[DD-PBE0] water molecule added to amorphous gallium–zinc oxide (Ga:Zn = 1:2), either intact or as two hydroxyl groups, at a site beside a void where it rests at charge 0 as two hydroxyls, with O bonded to Ga at 1.92 Å, Zn at 2.00 Å, Zn at 2.19 Å, and O bonded to Ga at 1.86 Å, Zn at 1.95 Å (remark: a learned potential made the glass; not checked against measurements, and a related check on crystals missed; one site in one model): energy as two hydroxyls less that as the whole molecule = -0.24 eV